First-principles data

InGaZnO$_{4}$ quenched into the amorphous state at 270 K ps⁻¹, O atom (neighbours In at 2.07 Å (which has 6 O), In at 2.07 Å (4 O), In at 2.17 Å (6 O); 3.09 Å from the defect) at an O vacancy (charge +1; the missing O was bonded to 1 In, 1 Ga and 2 Zn; nearest metals Ga at 1.9 Å, In at 2.2 Å, Zn at 2.4 Å, Zn at 2.6 Å and Ga at 3.4 Å) by LAK on r2SCAN geometries (remark: a learned potential made the glass; this form is never the stable one in HSE06) -> site-projected s spin magnetisation (PAW sphere) 0.004 electrons, p-electron spin moment of the atom within its PAW sphere 0.048 electrons